Computed values

crystal & symmetry & theory & mean Bader basin volume (Rb) [Å³] & mean Bader basin volume (Ag) [Å³] & mean Bader basin volume (Y) [Å³] & mean Bader basin volume (S) [Å³] \\
\hline
orthorhombic Ag1 Rb1 S4 Y2 & Cmcm, #63 & r2SCAN+rVV10 & 25.1 & 19.1 & 14.8 & 30.1 \\